Computed values

r²SCAN+SOC run on MoTa3 (Pmma), (100)-oriented surface, 4.6 Å film (remark: doubtful: it includes the strain energy of another functional's geometry) finished: E_surf = 2.75 J m⁻²
AM05 run on PtAl3 (Pnma), (100) surface, 10.2 Å film (remark: doubtful: it includes the strain energy of another functional's geometry) finished: E_surf = 1.83 J m⁻²